Calculated properties

orthorhombic Li2B2Se5 (space group #63), gap: HSE06, wavelength: 589, thickness: 500 by r2SCAN with independent particles and HSE06's gap, where absorption reaches 1 per μm (remark: 0.35 eV above the gap) => photon energy at which absorption reaches 1 per μm 3.17 eV
hexagonal calcium zinc oxysulfide (CaZnOS) (space group #186), gap: HSE06, wavelength: 589, thickness: 500 by r2SCAN with independent particles and HSE06's gap, where absorption reaches 1 per μm => photon energy at which absorption reaches 1 per μm 4.07 eV
SrZn2N2 (space group P-3m1), gap: own, wavelength: 589, thickness: 500 by r2SCAN with independent particles and r2SCANh's gap, where absorption reaches 1 per μm => photon energy at which absorption reaches 1 per μm 1.63 eV
breyite (CaSiO3) (space group P-1), gap: HSE06, wavelength: 589, thickness: 500 by r2SCAN with independent particles and HSE06's gap, where absorption reaches 1 per μm (remark: 0.59 eV above the gap) => photon energy at which absorption reaches 1 per μm 7.19 eV